Simulation summary

r²SCAN+rVV10 gives BaAcSn$_{2}$ in Fm$\bar{3}$m a magnetic moment per atom of 0.00 μB/atom.

r²SCAN+rVV10 predicts that ErSbTe$_{3}$ in R3m (remark: 4f moments left out) has a magnetic moment per atom of 0.00 μB/atom.

DFT-r2SCAN predicts that tetragonal PaRh2In in I4/mmm has a magnetic moment per atom of 0.00 μB/atom.

DFT-r2SCAN gives sodium tetrafluoroferrate (NaFeF$_{4}$) in P2$_{1}$/c a magnetic moment per atom of 0.00 μB/atom.

DFT-r2SCAN gives Cs$_{2}$IrH$_{5}$ in Fmm2 a magnetic moment per atom of 0.00 μB/atom.

DFT-r2SCAN predicts that Hf$_{2}$Fe$_{3}$Ge in P6$_{3}$/mmc has a magnetic moment per atom of 0.76 μB/atom.

r²SCANh predicts that Ba3PoO6 in P21/c has a magnetic moment per atom of 0.00 μB/atom.

DFT-HSE06 predicts that CaTm$_{2}$O$_{4}$ in Pnma (remark: 4f moments left out) has a magnetic moment per atom of 0.00 μB/atom.

DFT-PBE gives L21 Fe$_{2}$CoGa a magnetic moment per atom of 1.54 μB/atom. In experiments on it, the saturation moment per atom is 1.27 μB (L2_1).

r²SCAN+U+rVV10 gives Ca2Mn2AsCl5 in P-4m2 a magnetic moment per atom of 0.00 μB/atom.

DFT-r2SCAN gives Ca(BH4)2 in P-42m a magnetic moment per atom of 0.00 μB/atom.

DFT-PBE gives Cs$_{2}$CdO$_{2}$ in I4/mmm a magnetic moment per atom of 0.00 μB/atom.

DFT-PBE predicts that Gd$_{2}$MgCu$_{2}$ in P4/mbm has a magnetic moment per atom of 0.00 μB/atom.

DFT-r2SCAN predicts that LiIn$_{2}$SbO$_{6}$ in P2$_{1}$ has a magnetic moment per atom of 0.00 μB/atom.

DFT-r2SCAN predicts that alpha-sodium hexafluoroarsenate has a magnetic moment per atom of 0.00 μB/atom.

DFT-r2SCAN predicts that Hf$_{3}$MnIr$_{2}$ in Cmmm has a magnetic moment per atom of 0.00 μB/atom.

HSEsol gives CsAlSn$_{2}$Te$_{6}$ in P1 a magnetic moment per atom of 0.00 μB/atom.

DFT-PBE gives Co$_{2}$NiPdN in P4/mmm a magnetic moment per atom of 0.83 μB/atom.

r²SCAN+U predicts that Cs$_{5}$Co$_{3}$O$_{8}$ in I$\bar{4}$ (remark: the magnetic order is undecided) has a magnetic moment per atom of 0.38 μB/atom.

r²SCAN+rVV10 gives tetragonal TmAgTe2 in P-421m (remark: 4f moments left out) a magnetic moment per atom of 0.00 μB/atom.

r²SCAN+rVV10 predicts that Mg$_{5}$CdAs$_{2}$P$_{2}$ in P3m1 has a magnetic moment per atom of 0.00 μB/atom.

DFT-PBE predicts that thulium oxyiodide (TmOI) in P4/nmm (remark: 4f moments left out) has a magnetic moment per atom of 0.00 μB/atom.

DFT-HSE06 predicts that LiBePO4 in R3 has a magnetic moment per atom of 0.00 μB/atom.

DFT-r2SCAN gives CsLiO in I4/mmm a magnetic moment per atom of 0.00 μB/atom.